Simulation summary

formula	symmetry	system	functional	remark	result	measured
rutile TiO2	P42/mnm	+1.2% biaxial strain in the (001) plane	HSE03	-	computed band gap 3.05 eV	unstrained TiO2 (rutile, P42/mnm): band gap 3.0 eV (direct)
VTaH	Cm	ε_biax = -3% in the (001) plane	optB88-vdW	-	cell volume per atom 11.1 Å3/atom	-
Nb2ZrMo3N6	P3m1	-	PET-OMat-S (machine-learned potential)	-	Voigt–Reuss–Hill shear modulus 65.11 GPa; VRH-averaged elastic modulus E 180.5 GPa; second-order elastic constant C11 366.3 GPa; second-order elastic constant C12 287.6 GPa; second-order elastic constant C13 175.5 GPa; second-order elastic constant C33 376.8 GPa	-
GeSi5C6	P3m1	-	PET-OMAD-S (machine-learned potential)	-	cell volume per atom 10.6 Å3/atom	-
Sr2GeVO6	P-3m1	-	DFT (PBEsol)	without LO-TO splitting	highest optical phonon frequency at Γ 664 1/cm	-
AuFeOSe	Cmme	-	HSE06 hybrid DFT	-	computed band gap 0.00 eV	-
Al3Ga2InAs6	Cm	-	PBEsol+D3(BJ)	-	computed band gap 0.90 eV	-
rhombohedral double perovskite TaBiBa2O6	-	ε_biax = -1% in the (0001) plane	vdW-DF2	-	directionally averaged hole effective mass (harmonic mean) 0.474 mₑ; strain energy per atom 2.252 meV atom⁻¹; average in-plane normal stress (+ tensile, − compressive) -2.113 GPa	-